DFT results

Q: What does DFT (PBEsol) give for Ba2SrV2O8 (R-3m)?
A: The formation energy is -2.9 eV per atom.

Task: estimate the mBEEF result for rhombohedral VMo2C2 (#166) (remark: doubtful: it includes the strain energy of another functional's geometry).
Answer: formation energy -0.2 eV per atom

Task: estimate the vdW-DF3-opt2 result for monoclinic TaPdTe2 (#14) (remark: doubtful: it includes the strain energy of another functional's geometry).
Answer: formation energy -0.3 eV per atom

Q: What does DFT (PBEsol) give for Heusler GdCu2In?
A: The formation energy is -0.3 eV per atom.

Task: estimate the r²SCAN+SOC result for cubic Y3Al (#221) (remark: doubtful: it includes the strain energy of another functional's geometry).
Answer: formation energy -0.2 eV per atom

Q: What does r2SCAN meta-GGA give for triclinic Ba2CaB2Se2S4 (#2)?
A: The formation energy is -1.5 eV per atom.

Q: What does DFT (PBEsol) give for cubic CmPd3 (#221) (remark: not the ground state)?
A: The formation energy is -0.8 eV per atom.

Task: estimate the DFT-LDA result for trigonal CrV2MoN4 (#156) (remark: doubtful: it includes the strain energy of another functional's geometry).
Answer: formation energy -1.3 eV per atom